Calculated properties

Formula	Symmetry	Theory	Result
Au$_{2}$Cs$_{3}$I	P4/mmm	vdW-DF2	formation energy -1.13 eV/atom
B$_{2}$NP	I-42d	DFT-PBEsol	transverse speed of sound in a polycrystal 8.320 km/s; elastic Debye temperature 1333 K
AgCoLa$_{2}$	R-3m	PET-OMat-S (machine-learned potential)	elastic Debye temperature 163.8 K
CaIn$_{4}$La	F-43m	MACE-MPA-0 (machine-learned potential)	bulk modulus 38 GPa